First-principles data

Calculations on a Mg substitutional on Hf in orthorhombic HfO2 [#29] (net spin 0 μB at charge 0 and 1 μB at charge -1) with r²SCAN (remark: one charge is never the lowest (negative U); from an extrapolated curve; such values missed their lab check) yield a structural relaxation energy of the q = 0 state from the atomic positions of the q = -1 state of 1.88 eV. With r2SCAN+rVV10, we obtain for the reaction Si-O + NH3 → Si-NH2 + H-O of one molecule with one Si-O bond in HfSiO4 (amorphous) (at one 1.62 Å bond picked as typical, with the attacked Si bonded to 4 O, and the leaving O to 2 Si at an angle of 138° to the bond, with the molecule beside it, before it reacts) (remark: a learned potential made the glass; other bonds change too) a net Bader charge of the silicon atom under attack of 3.26 e, a q_Bader(leaving O) of -1.63 e, a partial charge (Bader) on the molecule's N of -1.36 e and a Bader effective charge of the H atom that undergoes transfer of 0.46 e. With HISS, we obtain for regular Si–O bond, near-interface, SiO2 on Al0.25Ga0.75N polar faces (1.6 Å into the amorphous SiO2 from interface 1, the metal face, (0001), of Al0.25Ga0.75N against SiO2, total charge 0, reaction: Si-O + H2O → Si-OH + H-O) (remark: one path at one site in one model; may include a change elsewhere in the stack; not checked against measurements) an ETS − EFS of 3.13 eV. With rev-vdW-DF2//r2SCAN+rVV10, we obtain for the reaction Hf(N2H4)2* + 4 F* → Hf vacancy + HfF4(N2H4)2(g) at a top Hf atom (originally bonded to 6 F; already out on the surface, 6.3 Å from its lattice site) on fluorinated m-HfO2(-111) with 18.3 F/nm² (in a rebuilt form of the surface, 1.31 nm² cell) (remark: not checked against measurements; the surface has many rebuilt forms, and lower ones may exist; the surface is metastable, as it has a lower form) an energy required for desorption of the etch product of 2.92 eV. With r²SCAN, we obtain for Cl at the Σ5 (310)/[001] symmetric tilt GB in body-centred cubic W (substituting on the most compressed W site, one solute atom per 0.79 nm²) (remark: this method missed its lab check) a segregation energy relative to a substitutional site in bulk W (negative = favorable segregation) of -0.61 eV. With r²SCAN, we obtain for an In atom (bonded to 5 O; to 6 O without the defect; 2.64 Å from the defect) at an O vacancy holding one H (charge +1; as H on metal; the missing O was bonded to 3 In and 1 Ga; nearest metals Ga at 1.9 Å, In at 2.3 Å, In at 2.6 Å, In at 2.7 Å and Ga at 3.6 Å) in a-In-Ga-O (cation ratio In:Ga = 1:1) (remark: such values missed their lab check, which had only other elements; a learned potential made the glass) a C_Q(¹¹⁵In) of 199 MHz and an asymmetry parameter of the nuclear quadrupole interaction of 0.62. Calculations on the reaction CH3CH(CH2)CH3* → CH3C(CH2)CH3* + H* on Al-terminated NiAl(100) with rev-vdW-DF2 (remark: this method missed its lab check; the barrier may be too low, as DFT didn't follow the whole path) yield a forward activation barrier from the adsorbed reactant of 0.74 eV. Calculations on the gas-phase dissociation HfCl2(NH3)⁻ (in loosely held pieces) → HfCl(NH3)⁻ + Cl with ωB97M-V//ωB97X-D3(BJ) (remark: not checked against measurements; a ground state's spin is unsure) yield a D(0 K) of 5.54 eV. With HSE06, we obtain for Li on Ga's site in β-Ga2O3 [C2/m] (charge 0, spin 1, on the Ga site with 4 O at a mean 1.84 Å, about C1 symmetry, nucleus: O with 3 Ga at 1.85 to 2.00 Å, 4.93 Å from the atom with the most spin) an oxygen-17 hyperfine interaction tensor eigenvalue closest to zero of -4.39 MHz, an intermediate-magnitude principal value of the ¹⁷O hyperfine tensor of -4.43 MHz, a ¹⁷O A-tensor eigenvalue of largest magnitude of -37.1 MHz and a core contribution to the ¹⁷O Fermi contact term of 9.20 MHz. With LAK with a full core hole on r2SCAN geometries, we obtain for a hydroxyl's O at interstitial H (charge +1) in a-In-Zn-O (cation ratio In:Zn = 1:2) (remark: such values missed their lab check; a learned potential made the glass; some sites aren't minima in HSE06; some sites include a lasting rearrangement of the glass) a mean O K-edge centroid energy for O bonded to 2 In (3 sites, 528–548 eV window, 1 eV broadening, calibrated against the experimental ZnO peak) of 539.31 eV, a center of gravity of the O K-edge absorption between 528 and 548 eV, averaged over the 6 sites with 2 In and 1 Zn nearest neighbors (1 eV broadening, calibrated against the experimental ZnO peak) of 539.52 eV, a center of gravity of the O K-edge absorption between 528 and 548 eV, averaged over the 9 sites with 1 In and 2 Zn nearest neighbors (1 eV broadening, calibrated against the experimental ZnO peak) of 539.28 eV, a mean O K-edge centroid energy for O bonded to 3 Zn (6 sites, 528–548 eV window, 1 eV broadening, calibrated against the experimental ZnO peak) of 539.79 eV, an O K-edge XANES onset energy shift with respect to the same atom in the defect-free host, 27-site average of 1.84 eV and a ΔE_onset (O K-edge XAS, same atom with defect minus without, min over 27 sites) of 0.97 eV. Calculations on the band of the O-H stretch of hydrogen-bonded OH bonded to Si (one mode per cell) at the reacting site after the step O-HfBr3* + H2S → O-HfBr2(SH)* + HBr (earlier: HfBr4 binds at O-H and loses Br as HBr) on low-cristobalite SiO2(101) (single-silanol coverage: 4.9 nm⁻²) (1.6 nm² cell) with HSE06-D3(BJ) (remark: not checked against measurements; the product may have lower forms) yield an integrated IR absorption intensity per cell, polarised along the surface normal of 220 km/mol. Calculations on an In atom (with a share of the trapped electrons; neighbours O at 2.17, 2.18, 2.19 and 2.20 Å; H at 2.41 Å; nearest metal Ga at 2.71 Å; 2.07 Å from the defect) at an O vacancy with one H 2.3 Å away (charge -1; as H on metal; the missing O was bonded to 3 In and 1 Ga; the metals nearest to the vacant site are Ga at 1.8 Å, In at 2.1 Å, In at 2.3 Å, In at 2.7 Å and Zn at 3.0 Å) in amorphous In-Ga-Zn-O (In:Ga:Zn = 3:1:2) with r2SCAN ΔSCF (remark: not checked against measurements; a learned potential made the glass; the structure isn't a minimum in HSE06; it may ionize in a larger cell; metals trap two of the electrons, and in HSE06 such forms are almost never as stable as charge +1; without the cell's charged background, about 0.2 eV higher per unit of positive charge) yield an In 3d core-level binding energy shift relative to the In average in the defect-free film of -0.94 eV. With HSE06 ΔSCF, we obtain for an As atom (bonded to 1 Si at 2.42 Å, 1 Ga at 2.49 Å and 1 In at 2.67 Å; bonded to the added Si; 0.6 Å into the In0.5Ga0.5As from the interface) at a Ga dangling bond (backed by three As) with Si in place of the Ga (charge +1; spin moment 1 μB; 1.0 Å into the In0.5Ga0.5As from the interface) in a stack of (110) In0.5Ga0.5As capped with Al2O3 (remark: atoms' shifts narrowly missed their lab check; one small model of the interface; the alloy is an ordered stand-in; the mean of any spin-split line) an As 3d XPS peak shift towards higher binding energy from the mean peak position inside defect-free In0.5Ga0.5As of 0.36 eV. With RPBE//rev-vdW-DF2, we obtain for the reaction CH3CH2I* → CH2CH2I* + H* on Mo(110) precovered with 10.7 O per nm² (1.12 nm² cell) (remark: the layer has a lower arrangement that the search missed; the barrier may be too high, as the path starts above the reactants' lowest state; the layer rearranges into a higher form than its reference, and a lower one may exist; any barrier to entering the layer is left out; further bonds break past the saddle) a transition-state energy referenced to the vapour-phase reactant of 1.31 eV. With r2SCAN with semicore states, we obtain for an O atom (bonded to 1 Ga and 3 Zn at 1.87 to 2.18 Å) in amorphous In-Ga-Zn oxide (In:Ga:Zn = 2:1:2) (defect-free, quenched sample 7) (remark: such values missed their lab check; a learned potential made the glass) an electric quadrupole coupling constant C_Q of the O-17 nucleus of 3.40 MHz. With rev-vdW-DF2, we obtain for the elementary step cyclo[CH2CH2CH2CH2CH2CH2]* → cyclo[CH2CH2CH2CH2CH2CH]* + H* on C54-type TiSi2(131) with mixed Si/Ti termination (lattice setting a < b < c) a r(C···H) of the scissile bond in the transition structure of 1.85 angstrom, an absolute value of the transition-state imaginary frequency, frozen slab of 144 cm⁻¹, a net adsorbate charge at the transition state from Bader analysis of -0.75 e and a zero-point energy correction to the forward activation energy of -0.20 eV.